First-principles data

With HSE06 hybrid DFT, we obtain for orthorhombic RhSi (space group Pnma, orthorhombic) (at the r2SCAN equilibrium geometry, lattice constants ordered b < a < c) a resistivity–mean free path product for transport along a, constant-λ approximation of 130 ×10⁻¹⁶ Ω m², a ρ₀λ product along b (constant mean free path approximation) of 19.8 ×10⁻¹⁶ Ω m², a product of bulk resistivity and electron mean free path for current along c, with constant mean free path of 31.2 ×10⁻¹⁶ Ω m² and a ρλ product (constant mean free path, from the direction-averaged conductivity) of 33.2 ×10⁻¹⁶ Ω m².
With r2SCAN+SOC, we obtain for MgAuGa (space group P-62m) (r2SCAN structure) a resistivity–mean free path product for transport along a, constant-λ approximation of 16.8 ×10⁻¹⁶ Ω m², a product of bulk resistivity and electron mean free path for current along c, with constant mean free path of 12.8 ×10⁻¹⁶ Ω m² and a ρλ product (constant mean free path, from the direction-averaged conductivity) of 15.2 ×10⁻¹⁶ Ω m².
Calculations on Hf$_{2}$PbC MAX phase (r2SCAN-relaxed structure) with DFT (PBEsol) yield a resistivity–mean free path product for transport along a, constant-λ approximation of 10.2 ×10⁻¹⁶ Ω m², a product of bulk resistivity and electron mean free path for current along c, with constant mean free path of 37.0 ×10⁻¹⁶ Ω m² and a ρλ product (constant mean free path, from the direction-averaged conductivity) of 13.4 ×10⁻¹⁶ Ω m².
With HSE06 hybrid DFT, we obtain for hexagonal HfIrSn (space group P-62m, hexagonal) (r2SCAN-relaxed structure) a resistivity–mean free path product for transport along a, constant-λ approximation of 354 ×10⁻¹⁶ Ω m², a product of bulk resistivity and electron mean free path for current along c, with constant mean free path of 13.3 ×10⁻¹⁶ Ω m² and a ρλ product (constant mean free path, from the direction-averaged conductivity) of 37.1 ×10⁻¹⁶ Ω m².
With HSE06 hybrid DFT, we obtain for LaOs4As12 (space group Im-3) (r2SCAN structure) a ρλ at constant λ of 33.4 ×10⁻¹⁶ Ω m².
With LAK, we obtain for orthorhombic SrAu$_{3}$Al$_{2}$ (space group Pnma, orthorhombic) (r²SCAN geometry, b < c < a setting) a resistivity–mean free path product for transport along a, constant-λ approximation of 26.7 ×10⁻¹⁶ Ω m², a ρ₀λ product along b (constant mean free path approximation) of 20.0 ×10⁻¹⁶ Ω m², a product of bulk resistivity and electron mean free path for current along c, with constant mean free path of 22.6 ×10⁻¹⁶ Ω m² and a ρλ product (constant mean free path, from the direction-averaged conductivity) of 22.8 ×10⁻¹⁶ Ω m².
With HSE06 hybrid DFT, we obtain for hexagonal Nb$_{5}$Ge$_{3}$B (space group P6$_{3}$/mcm, hexagonal) (r2SCAN-relaxed structure) a resistivity–mean free path product for transport along a, constant-λ approximation of 18.4 ×10⁻¹⁶ Ω m², a product of bulk resistivity and electron mean free path for current along c, with constant mean free path of 13.7 ×10⁻¹⁶ Ω m² and a ρλ product (constant mean free path, from the direction-averaged conductivity) of 16.5 ×10⁻¹⁶ Ω m².
With r2SCAN+SOC, we obtain for SrIrIn2 (space group Cmcm) (r2SCAN structure, axes a < c < b) a resistivity–mean free path product for transport along a, constant-λ approximation of 13.7 ×10⁻¹⁶ Ω m², a ρ₀λ product along b (constant mean free path approximation) of 39.9 ×10⁻¹⁶ Ω m², a product of bulk resistivity and electron mean free path for current along c, with constant mean free path of 16.1 ×10⁻¹⁶ Ω m² and a ρλ product (constant mean free path, from the direction-averaged conductivity) of 18.7 ×10⁻¹⁶ Ω m².
With HSE06 hybrid DFT, we obtain for CsCl-type LaAg (r2SCAN-relaxed structure) (remark: the lattice has imaginary phonons at 295 K in one or more functionals) a ρλ at constant λ of 12.6 ×10⁻¹⁶ Ω m².
Calculations on orthorhombic Hf$_{3}$As$_{2}$ (space group Pnma, orthorhombic) (r²SCAN geometry, b < c < a setting) with r2SCAN meta-GGA yield a resistivity–mean free path product for transport along a, constant-λ approximation of 33.9 ×10⁻¹⁶ Ω m², a ρ₀λ product along b (constant mean free path approximation) of 37.2 ×10⁻¹⁶ Ω m², a product of bulk resistivity and electron mean free path for current along c, with constant mean free path of 28.3 ×10⁻¹⁶ Ω m² and a ρλ product (constant mean free path, from the direction-averaged conductivity) of 32.7 ×10⁻¹⁶ Ω m².
Calculations on hexagonal LiYGa$_{4}$ (space group P-6m2, hexagonal) (r2SCAN-relaxed structure) with r2SCAN meta-GGA yield a resistivity–mean free path product for transport along a, constant-λ approximation of 86.4 ×10⁻¹⁶ Ω m², a product of bulk resistivity and electron mean free path for current along c, with constant mean free path of 113 ×10⁻¹⁶ Ω m² and a ρλ product (constant mean free path, from the direction-averaged conductivity) of 93.7 ×10⁻¹⁶ Ω m².
With HSE06 hybrid DFT, we obtain for Chevrel phase LiMo$_{6}$S$_{8}$ (r2SCAN-relaxed structure) a resistivity–mean free path product for transport along a, constant-λ approximation of 36.3 ×10⁻¹⁶ Ω m², a product of bulk resistivity and electron mean free path for current along c, with constant mean free path of 33.1 ×10⁻¹⁶ Ω m² and a ρλ product (constant mean free path, from the direction-averaged conductivity) of 35.2 ×10⁻¹⁶ Ω m².
With LAK, we obtain for Rh2B (space group Pnma) (r2SCAN structure, axes b < a < c) a resistivity–mean free path product for transport along a, constant-λ approximation of 11.5 ×10⁻¹⁶ Ω m², a ρ₀λ product along b (constant mean free path approximation) of 10.3 ×10⁻¹⁶ Ω m², a product of bulk resistivity and electron mean free path for current along c, with constant mean free path of 16.6 ×10⁻¹⁶ Ω m² and a ρλ product (constant mean free path, from the direction-averaged conductivity) of 12.3 ×10⁻¹⁶ Ω m².
Calculations on CaCdSn (space group P-62m) (r2SCAN structure) with LAK (remark: its Fermi surface is small, so slight doping could change this greatly) yield a resistivity–mean free path product for transport along a, constant-λ approximation of 203 ×10⁻¹⁶ Ω m², a product of bulk resistivity and electron mean free path for current along c, with constant mean free path of 292 ×10⁻¹⁶ Ω m² and a ρλ product (constant mean free path, from the direction-averaged conductivity) of 226 ×10⁻¹⁶ Ω m².
With r2SCAN+SOC, we obtain for 1T-Nb$_{2}$CS$_{2}$ (space group P-3m1, trigonal) (r2SCAN-relaxed structure) (remark: without dispersion, so weakly bound layers or chains may lie too far apart) a resistivity–mean free path product for transport along a, constant-λ approximation of 13.6 ×10⁻¹⁶ Ω m², a product of bulk resistivity and electron mean free path for current along c, with constant mean free path of 318 ×10⁻¹⁶ Ω m² and a ρλ product (constant mean free path, from the direction-averaged conductivity) of 20.0 ×10⁻¹⁶ Ω m².
With HSE06 hybrid DFT, we obtain for rock-salt YS (r2SCAN-relaxed structure) a ρλ at constant λ of 10.1 ×10⁻¹⁶ Ω m².
Calculations on hexagonal GeNb$_{3}$S$_{6}$ (space group P6$_{3}$/mcm, hexagonal) (r2SCAN-relaxed structure) with r2SCAN+SOC yield a resistivity–mean free path product for transport along a, constant-λ approximation of 24.3 ×10⁻¹⁶ Ω m², a product of bulk resistivity and electron mean free path for current along c, with constant mean free path of 385 ×10⁻¹⁶ Ω m² and a ρλ product (constant mean free path, from the direction-averaged conductivity) of 35.3 ×10⁻¹⁶ Ω m².
Calculations on monoclinic Nb$_{6}$C$_{5}$ (r2SCAN-relaxed structure, c < a < b) with LAK yield a ρλ product (constant mean free path, from the direction-averaged conductivity) of 16.5 ×10⁻¹⁶ Ω m².
With HSE06 hybrid DFT, we obtain for orthorhombic BaPtCd$_{2}$ (space group Cmcm, orthorhombic) (r2SCAN-relaxed structure, a < c < b) a resistivity–mean free path product for transport along a, constant-λ approximation of 15.0 ×10⁻¹⁶ Ω m², a ρ₀λ product along b (constant mean free path approximation) of 29.0 ×10⁻¹⁶ Ω m², a product of bulk resistivity and electron mean free path for current along c, with constant mean free path of 17.6 ×10⁻¹⁶ Ω m² and a ρλ product (constant mean free path, from the direction-averaged conductivity) of 19.0 ×10⁻¹⁶ Ω m².
With DFT (PBEsol), we obtain for BaZn2Sn2 (space group P4/nmm) (r2SCAN structure) a resistivity–mean free path product for transport along a, constant-λ approximation of 16.9 ×10⁻¹⁶ Ω m², a product of bulk resistivity and electron mean free path for current along c, with constant mean free path of 71.1 ×10⁻¹⁶ Ω m² and a ρλ product (constant mean free path, from the direction-averaged conductivity) of 22.7 ×10⁻¹⁶ Ω m².
With r2SCAN meta-GGA, we obtain for hexagonal close-packed Os (remark: not checked against measurements) a resistivity–mean free path product for transport along a, constant-λ approximation of 6.52 ×10⁻¹⁶ Ω m², a product of bulk resistivity and electron mean free path for current along c, with constant mean free path of 4.36 ×10⁻¹⁶ Ω m² and a direction-averaged ρ₀λ product (constant mean free path approximation) of 5.60 ×10⁻¹⁶ Ω m².
Calculations on tetragonal LaAg$_{2}$Si$_{2}$ (space group I4/mmm, tetragonal) (r2SCAN-relaxed structure) with HSE06 hybrid DFT yield a resistivity–mean free path product for transport along a, constant-λ approximation of 21.6 ×10⁻¹⁶ Ω m², a product of bulk resistivity and electron mean free path for current along c, with constant mean free path of 19.6 ×10⁻¹⁶ Ω m² and a ρλ product (constant mean free path, from the direction-averaged conductivity) of 20.8 ×10⁻¹⁶ Ω m².
With DFT (PBEsol), we obtain for anti-CdI2-type Ti$_{2}$O (r2SCAN-relaxed structure) a resistivity–mean free path product for transport along a, constant-λ approximation of 21.4 ×10⁻¹⁶ Ω m², a product of bulk resistivity and electron mean free path for current along c, with constant mean free path of 10.8 ×10⁻¹⁶ Ω m² and a ρλ product (constant mean free path, from the direction-averaged conductivity) of 16.1 ×10⁻¹⁶ Ω m².
With LAK, we obtain for hexagonal LaPt$_{2}$B (space group P6$_{2}$22, hexagonal) (r2SCAN-relaxed structure) a resistivity–mean free path product for transport along a, constant-λ approximation of 35.3 ×10⁻¹⁶ Ω m², a product of bulk resistivity and electron mean free path for current along c, with constant mean free path of 22.3 ×10⁻¹⁶ Ω m² and a ρλ product (constant mean free path, from the direction-averaged conductivity) of 29.6 ×10⁻¹⁶ Ω m².
With r2SCAN meta-GGA, we obtain for orthorhombic LuNiC$_{2}$ (space group Amm2, orthorhombic) (r2SCAN-optimized geometry with lattice parameters a < b < c) (remark: the lattice has imaginary phonons at 295 K in one or more functionals) a resistivity–mean free path product for transport along a, constant-λ approximation of 9.92 ×10⁻¹⁶ Ω m², a ρ₀λ product along b (constant mean free path approximation) of 37.0 ×10⁻¹⁶ Ω m², a product of bulk resistivity and electron mean free path for current along c, with constant mean free path of 67.8 ×10⁻¹⁶ Ω m² and a ρλ product (constant mean free path, from the direction-averaged conductivity) of 21.0 ×10⁻¹⁶ Ω m².
With HSE06 hybrid DFT, we obtain for tetragonal LaRuGe (space group P4/nmm, tetragonal) (r2SCAN-relaxed structure) a resistivity–mean free path product for transport along a, constant-λ approximation of 18.4 ×10⁻¹⁶ Ω m², a product of bulk resistivity and electron mean free path for current along c, with constant mean free path of 13.6 ×10⁻¹⁶ Ω m² and a ρλ product (constant mean free path, from the direction-averaged conductivity) of 16.5 ×10⁻¹⁶ Ω m².
Calculations on rock-salt ZrN (r2SCAN-relaxed structure) with r2SCAN+SOC yield a ρλ at constant λ of 6.73 ×10⁻¹⁶ Ω m².
Calculations on hexagonal BaAg$_{5}$ (space group P6/mmm, hexagonal) (r2SCAN-relaxed structure) with DFT (PBEsol) yield a resistivity–mean free path product for transport along a, constant-λ approximation of 20.1 ×10⁻¹⁶ Ω m², a product of bulk resistivity and electron mean free path for current along c, with constant mean free path of 9.25 ×10⁻¹⁶ Ω m² and a ρλ product (constant mean free path, from the direction-averaged conductivity) of 14.5 ×10⁻¹⁶ Ω m².
With r2SCAN meta-GGA, we obtain for α-W (r2SCAN-relaxed structure) a ρλ at constant λ of 8.89 ×10⁻¹⁶ Ω m².
Calculations on cubic Bi$_{2}$Ir$_{2}$O$_{7}$ (space group Fd-3m, cubic) (r2SCAN-relaxed structure) with r2SCAN+SOC yield a ρλ at constant λ of 32.8 ×10⁻¹⁶ Ω m².
Calculations on hexagonal SrAg$_{5}$ (space group P6/mmm, hexagonal) with RPBE (remark: not checked against measurements) yield a resistivity–mean free path product for transport along a, constant-λ approximation of 16.2 ×10⁻¹⁶ Ω m², a product of bulk resistivity and electron mean free path for current along c, with constant mean free path of 8.64 ×10⁻¹⁶ Ω m² and a direction-averaged ρ₀λ product (constant mean free path approximation) of 12.6 ×10⁻¹⁶ Ω m².
Calculations on hexagonal LuOs$_{2}$ (space group P6$_{3}$/mmc, hexagonal) (r2SCAN-relaxed structure) with DFT (PBEsol) yield a resistivity–mean free path product for transport along a, constant-λ approximation of 15.2 ×10⁻¹⁶ Ω m², a product of bulk resistivity and electron mean free path for current along c, with constant mean free path of 6.30 ×10⁻¹⁶ Ω m² and a ρλ product (constant mean free path, from the direction-averaged conductivity) of 10.3 ×10⁻¹⁶ Ω m².